{"formula": "3C-carborundum", "sg": "F-43m", "case": "P–vacancy complex (P_{Si}–V_{Si}), 3C polytype, charge 0, spin 3/2, about Cs symmetry, nucleus: P with 4 C at 1.75 to 1.84 Å, part of the defect, 4.91 Å from the atom with the most spin", "xc": "DD-PBE0 on HSE06 geometries", "spin-up minus spin-down electron count in the atom's Voronoi cell [electrons]": 0.010}
{"formula": "S(ads) on the Rh (100) facet", "case": "1.7 S atoms/nm², most stable site", "xc": "rev-vdW-DF2", "remark": "this method missed its lab check on pure metals", "adsorption energy of S relative to H2S(g) − H2(g) (negative = exothermic) [eV]": -2.94}
{"formula": "zinc(II) oxide (ZnO)", "case": "Ag–Al complex (Ag_{Zn}–Al_{Zn}), charge +1, spin 1/2, about C1 symmetry, nucleus: Zn with 4 O at 1.95 to 2.03 Å, 3.35 Å from the atom with the most spin", "xc": "HSE06", "remark": "the isotropic part lacks core polarization", "isotropic hyperfine coupling constant of ⁶⁷Zn [MHz]": -8.10, "axial hyperfine parameter b(⁶⁷Zn) (where A∥ = a + 2b) [MHz]": -0.95}
{"formula": "diffusive transport of niobium in the bulk of iridium", "xc": "r2SCAN", "remark": "this method missed its lab check", "substitutional Nb energy relative to the most stable Nb site there [eV]": 0.00, "energy of the Nb–vacancy pair on the Ir lattice sites above the Nb ground-state configuration there [eV]": 1.54}
{"formula": "AlN(0001) covered with ¾ F per top-layer Al", "case": "recoil ejection of Al from the surface, kick along the outward normal to the Al atom, which has 3 Al-N and 2 Al-F bonds to the surface and lies 1.69 Å below the highest atom, 1.00 nm² cell at 0 K, one trajectory after a recoil of 18.23 eV", "xc": "r2SCAN molecular dynamics", "potential energy change at 4.78 fs [eV]": 1.53, "potential energy change at 9.96 fs [eV]": 4.86, "potential energy change at 14.83 fs [eV]": 6.74, "potential energy change at 21.13 fs [eV]": 7.97, "potential energy change at 26.78 fs [eV]": 8.87, "potential energy change at 34.02 fs [eV]": 9.44}
{"formula": "HfO2(001) (monoclinic, aminated, 3.8 bridging NH2 + 3.8 bridging OH per nm²)", "case": "surface Hf atom (bonded to 5 O and N, and to Cl of the adsorbate; 1.2 Å below the adsorbate-free surface's top heavy atom) beside intact adsorbed MoO2Cl2, coverage 0.95 per nm²", "xc": "PBEsol ΔSCF on r2SCAN+rVV10 geometries", "remark": "its lab check passed, but had no case like this; the surface is metastable, as it has a lower form; its calibration, in a metal, may not carry over; less sure for a transition metal in a compound", "Hf 4f7/2 core ionization energy (relative to the vacuum level of the surface with no adsorbate, calibrated using one experimental peak) [eV]": 20.43}
{"formula": "Ni adsorbed on free-standing monolayer 1T-PtS2", "xc": "rev-vdW-DF2", "remark": "at one charge the adatom has sunk in, nearly as a split interstitial; the same atoms are lower as another defect; such values missed their lab check", "ε(0/-) − Ev [eV]": 1.91, "Ec − ε(0/-) [eV]": -0.15, "charge-state transition energy E(0/-1) on the absolute vacuum scale [eV]": -4.65}
{"formula": "As dangling bond with one As, one Ga and one In back-bond near the Al2O3/As-terminated In0.5Ga0.5As(001) interface", "case": "1.3 Å into the In0.5Ga0.5As from interface 1, the upper As-terminated (001) face of In0.5Ga0.5As against Al2O3, total charge 0, reaction: among the atoms of As• + HCl, a step that breaks Al-O and Cl-H and forms As-H, Al-Cl, O-Al, O-Al, Al-O and Al-Cl", "xc": "HISS", "remark": "one path at one site in one model; may include a change elsewhere in the stack; not checked against measurements", "energy of the final state relative to the initial state [eV]": -2.15}
{"formula": "TiN(001)/amorphous Al2O3/TiN(001) with an excess of 5.2 O atoms nm⁻²", "case": "Al atom (bonded to 4 O at 1.73 to 1.98 Å; 2.1 Å from the defect's centre; 3.6 Å into the amorphous Al2O3 from the electrode's outer plane) at an O vacancy (2.1 Å into the amorphous Al2O3 from the electrode's outer plane) in a stack", "xc": "PBEsol ΔSCF on r2SCAN geometries", "remark": "atoms' shifts narrowly missed their lab check; one small model of the interface; the stack has a lower, rebuilt form; the frozen core made Al's shifts 12% off in test molecules", "defect-induced shift in the Al 2p binding energy of the same atom [eV]": 0.88, "Al 2p initial-state shift referenced to the same atom without the defect [eV]": 1.06, "Al 2p chemical shift due to final-state effects, relative to the same atom in the defect-free system [eV]": -0.18}
{"formula": "reaction Co(Me-amd)2(g) + 4 SiH3Cl(g) → CoSi2(s) + 2 CH3CHNCH3(g) + 2 SiCl2(g) + 2 HCN(g) + 7 H2(g)", "case": "Me-amd: N,N'-dimethylacetamidinate", "xc": "RPBE//rev-vdW-DF2", "remark": "this method missed its lab check, putting depositions too far uphill", "electronic reaction energy ΔEr [eV]": 3.08, "ΔG_rxn (200 °C, each gas at 1 bar) [eV]": -2.54, "ΔG_rxn (300 °C, each gas at 1 bar) [eV]": -3.55, "ΔG_rxn (400 °C, each gas at 1 bar) [eV]": -4.56}
{"formula": "cubic AlSc", "sg": "Pm-3m", "case": "dissolved K, rich limits set by the pure elements or spontaneous vacancies, ignoring other compounds", "xc": "optB86b-vdW on r2SCAN geometries", "remark": "the same calculation in r2SCAN missed its lab check; may not be converged with the cell's size; this route is in doubt", "activation energy for Sc-vacancy-mediated diffusion at equilibrium under Sc-rich conditions, referenced to the most stable site [eV]": 2.80, "Q (V_Sc mechanism, equilibrium, Al-rich, from the most stable site) [eV]": 1.85}
{"formula": "SiO2 on the (001) surface of Si0.75Ge0.25 constrained in plane to the silicon lattice", "case": "Si atom (bonded to 1 H at 1.66 Å, 3 Si at 2.32 to 2.33 Å and 1 Ge at 2.57 Å; bonded to the added H; 8.0 Å into the Si0.75Ge0.25 from the other interface) at interstitial H (charge -1; 8.9 Å into the Si0.75Ge0.25 from the interface) in a stack", "xc": "HSE06 ΔSCF", "remark": "atoms' shifts narrowly missed their lab check; one small model of the interface; the alloy is an ordered stand-in; the frozen core made Si's shifts 12% too large in test molecules", "defect-induced shift in the Si 2p binding energy of the same atom [eV]": -0.44}
{"formula": "antipolar Pbca ZrO2 (001) slab in vacuum (6 cation layers)", "case": "indexed on a 10.1 × 5.3 × 5.1 Å cell, bare, doped with 2 La for Zr and 1 O vacancy per 53 Å² cell, dopants in the middle layers", "xc": "r2SCAN+rVV10", "remark": "not checked against measurements; the doped film is only metastable", "average change in bond vectors upon doping, cation layer 1 counted inward from the surface, mean over both sides [angstrom]": 0.10, "average change in bond vectors upon doping, cation layer 2 counted inward from the surface, mean over both sides [angstrom]": 0.24, "average change in bond vectors upon doping, cation layer 3 counted inward from the surface, mean over both sides [angstrom]": 0.39}
{"formula": "the gas-phase reaction [IrCl(PF3)2]2 → 2 IrCl(PF3)2", "xc": "PBE0-D3(BJ)", "remark": "not checked against measurements", "enthalpy change of dissociation at 298 K [kJ mol⁻¹]": 222.2}
{"formula": "AlH2(Me-amd)* on Cu(111)", "case": "Me-amd: N,N'-dimethylacetamidinate", "xc": "optB88-vdW//rev-vdW-DF2", "remark": "the same calculation in rev-vdW-DF2 missed its lab check on binding energies; some starts fell apart, so it may be short-lived", "adsorption free energy in the harmonic approximation at 200 °C and 10 Pa [eV]": 0.33, "adsorption free energy in the harmonic approximation at 300 °C and 10 Pa [eV]": 0.64, "adsorption free energy in the harmonic approximation at 400 °C and 10 Pa [eV]": 0.95}
{"formula": "near-interface Ga vacancy, Al2SiO5 on (0001) GaN", "case": "6.1 Å into the GaN from interface 1, the Ga face, (0001), of GaN against Al2SiO5, at a site bonded to 4 N", "xc": "HSE06", "remark": "one site in one model; shallow levels aren't counted; the defect moves or rebonds away from this site", "stable charge state q at EF = EV (GaN) [e]": 4, "stable charge state for the Fermi level at the GaN conduction band minimum [e]": -3}
{"formula": "one Li atom on free-standing pristine monolayer 1H-WSe2, at 6% biaxial tension", "case": "where it lands", "xc": "r2SCAN+rVV10", "Li Bader charge [e]": 0.90, "nearest-neighbor Li–Se distance [angstrom]": 2.52, "nearest-neighbor Li–W distance [angstrom]": 3.02}
{"formula": "α-quartz silicon dioxide", "case": "Hf–Sn complex (Hf_{Si}–Sn_{Si}), charge -1, spin 1/2, about C1 symmetry, nucleus: O with 1 Hf at 1.87 Å and 1 Sn at 1.99 Å, 1.99 Å from the atom with the most spin", "xc": "PBEsol on HSE06 geometries", "remark": "a lower, rearranged state exists", "isotropic ¹⁷O hyperfine constant A_iso [MHz]": -15.8, "anisotropic ¹⁷O hyperfine coupling constant b (A∥ = a + 2b) [MHz]": -2.53, "e²qQ/h for ¹⁷O [MHz]": -2.85, "spin-up minus spin-down electron count in the atom's Voronoi cell [electrons]": 0.015}
{"formula": "pre-reaction complex of the gas-phase ligand exchange RuF5 + SiH3N(CH3)2 → Ru(N(CH3)2)F4 + SiH3F", "case": "quartet", "xc": "r2SCAN-D4//ωB97X-D3(BJ)", "remark": "not checked against measurements", "enthalpy minus the summed enthalpies of the isolated reactants, all at 298 K [kJ mol⁻¹]": -221.9}
{"formula": "amorphous oxide of In and Ga in the atomic ratio 2:1", "case": "In atom (bonded to 6 O; 3.26 Å from the defect) at an O vacancy holding one H (charge +1; as H on metal; the missing O was bonded to 1 In and 2 Ga; nearest metals Ga at 1.8 Å, Ga at 2.0 Å, In at 2.6 Å, In at 3.3 Å and In at 3.3 Å)", "xc": "HSE06 on r2SCAN geometries", "remark": "such values missed their lab check, which had only other elements; a learned potential made the glass", "¹¹⁵In quadrupolar coupling constant C_Q [MHz]": -177}
{"formula": "amorphous In-Ga-Zn oxide (In:Ga:Zn = 2:1:3)", "case": "O atom (bonded to 3 In; 3.85 Å from the defect) at interstitial H (charge +1; as a hydroxyl; nearest metals In at 2.6 Å, Ga at 2.6 Å, In at 2.7 Å, In at 3.1 Å and In at 3.2 Å)", "xc": "LAK on r2SCAN geometries", "remark": "such values missed their lab check; a learned potential made the glass; includes a lasting rearrangement of the glass", "¹⁷O C_Q [MHz]": 5.23}
{"formula": "amorphous InGaZnO_x (In/Ga/Zn molar ratio 3/2/1)", "case": "O atom (bonded to 1 In, 1 Ga and 1 Zn at 1.84 to 2.15 Å), defect-free, quenched sample 7", "xc": "LAK on r2SCAN geometries", "remark": "such values missed their lab check; a learned potential made the glass", "¹⁷O C_Q [MHz]": 3.67}
{"formula": "gaseous Rh(CH3)4F2", "xc": "ωB97M-V//ωB97X-D3(BJ)", "remark": "a species has a lower, rearranged form", "multiplicity of the most stable spin state": 2}
{"formula": "ZnF2(110) + 1 ZnF2 unit", "case": "ligand transfer F* + AlCl(CH3)2 → CH3* + AlFCl(CH3), which hands CH3 to the added Zn atom (originally bonded to 5 F), 1.65 nm² cell", "xc": "rev-vdW-DF2//r2SCAN+rVV10", "remark": "r2SCAN+rVV10 missed its lab check on barriers; a higher saddle may lie on the way; a surface atom is also pulled from its site", "Ea from the adsorbed state [eV]": 0.26, "energy of the transition state relative to the isolated reactants [eV]": -1.83, "reverse barrier from the adsorbed products [eV]": 0.83}
{"formula": "cubic aluminium (Al)", "sg": "Fm-3m", "case": "Cu-Ti pair (Cu on Al's site and Ti on Al's site), 108-site supercell, 4.85 Å apart, on lattice sites 4.88 Å apart, sharing 2 host neighbours", "xc": "PBEsol on rescaled r2SCAN geometries", "remark": "the same calculation in r2SCAN missed its lab check on indium's pairs in Cu and Ag; may not be converged with the k-mesh", "binding energy (positive for attraction) [eV]": 0.034}
{"formula": "zinc-blende GaAs", "sg": "F-43m", "case": "Si on Ga's site next to interstitial H, charge +1, spin 1/2, about C3v symmetry, nucleus: Si with 1 H at 1.54 Å and 3 As at 2.36 Å, part of the defect, 3.4 Å from the atom with the most spin", "xc": "DD-PBE0 on HSE06 geometries", "remark": "this charge is never the stable one; the isotropic part lacks core polarization", "²⁹Si isotropic hyperfine coupling constant [MHz]": -226, "axial component b of the ²⁹Si hyperfine tensor (A∥ = a + 2b) [MHz]": -25.7}
{"formula": "amorphous InGaZnO_x (In/Ga/Zn molar ratio 1/2/1)", "case": "random atom, defect-free", "xc": "r2SCAN ΔSCF", "remark": "not checked against measurements; a learned potential made the glass", "O 1s core-level binding energy shift relative to the O average in the defect-free film, averaged over the 7 sites bonded to 2 In and 1 Ga [eV]": -0.37, "O 1s core-level shift (CLS) averaged over the 6 sites with 2 In, 1 Ga and 1 Zn as bonded neighbours, referenced to the mean O binding energy in the defect-free film [eV]": -0.17, "O 1s core-level binding energy shift relative to the O average in the defect-free film, averaged over the 14 sites bonded to 1 In and 2 Ga [eV]": 0.04, "O 1s core-level shift (CLS) averaged over the 4 sites with 1 In, 2 Ga and 1 Zn as bonded neighbours, referenced to the mean O binding energy in the defect-free film [eV]": 0.35, "O 1s core-level shift (CLS) averaged over the 8 sites with 1 In, 1 Ga and 1 Zn as bonded neighbours, referenced to the mean O binding energy in the defect-free film [eV]": -0.22, "O 1s core-level shift (CLS) averaged over the 4 sites with 1 In, 1 Ga and 2 Zn as bonded neighbours, referenced to the mean O binding energy in the defect-free film [eV]": -0.04}
{"formula": "cubic yttrium(III) oxide", "case": "Hf–Hf complex (Hf_{Y}–Hf_{Y}), charge -1, spin 1/2, on the Y site with 6 O at a mean 2.28 Å and the Y site with 6 O at a mean 2.28 Å, about C1 symmetry, nucleus: Y with 6 O at 2.22 to 2.40 Å, 3.8 Å from the atom with the most spin", "xc": "HSE06", "spin-up minus spin-down electron count in the atom's Voronoi cell [electrons]": 0.146, "s-projected spin magnetization within the atom's PAW sphere [electrons]": 0.006, "p contribution to the site's PAW-sphere spin magnetisation [electrons]": 0.023, "d contribution to the site's PAW-sphere spin magnetisation [electrons]": 0.066, "atomic f spin population ρf (PAW sphere) [electrons]": 0.004}
{"formula": "water attack on cluster-modeled SiO2 (SiF3-OSiH3) with Si-O bond rupture in aqueous solution", "case": "1 further explicit water, in pure water, associative path", "xc": "PBE0-D3(BJ)/SMD//B3LYP-D4", "remark": "this method missed its lab check; the change with temperature is unreliable", "lg(k/s⁻¹) per bond from Eyring theory in pure H2O at 80 °C": 3.8, "lg(k/s⁻¹) per bond from Eyring theory in pure H2O at 160 °C": 4.0}
{"formula": "zinc(II) selenide (ZnSe)", "case": "Se vacancy (V_{Se}), in its lowest form at each charge", "xc": "r2SCAN", "remark": "not checked against measurements", "Ω_rel for q = +2 with EF at the valence-band maximum [Å³]": 24.1, "V_rel (q = +2, EF = CBM) [Å³]": 45.2, "formation energy shift per percent of tensile biaxial (001) strain, q = +2, at EF = EV [meV/%]": -81, "formation energy change per unit tensile strain under [110] uniaxial stress, q = +2, EF at the valence band maximum [meV/%]": -41}
{"formula": "wurtzite ZnO(0001) film sandwiched between Ti-terminated TiN(111) electrodes under short-circuit conditions", "case": "8 cation planes thick, rock-salt TiN strained to fit the film, single domain, at the interface that the polarization points away from", "xc": "r2SCAN+rVV10", "remark": "not checked against measurements; an interface reacted; the film reconstructed here", "d_int (last cation plane of the film to first plane of the electrode) [angstrom]": 2.48, "interface-plane rumpling on the electrode side [angstrom]": 0.07, "QTAIM charge per unit area on the closer half of the electrode [e/nm²]": 9.63, "average net Bader charge of the outermost O in the film [e]": -1.32, "maximum height of the film's O atoms above its outermost cation plane [angstrom]": 1.15}
{"formula": "germanium vacancy (V_Ge) in the vicinity of the Ge(001)-HfO2 interface", "case": "0.5 Å into the Ge from interface 1, the upper (001) face of Ge against HfO2, at a site bonded to 2 Ge + 2 O", "xc": "HSE06", "remark": "one site in one model; one charge is only metastable; includes a wider rearrangement of the stack; not converged with the cell's size; this method missed its lab check; includes rebonding", "1D configuration coordinate offset ΔQ, charge states -1/-2 [amu^½ Å]": 35.7}